DFT results

* InGeS3 (C2/m), atomically thin sheet, number of layers: 1: HISS ionization potential 6.42 eV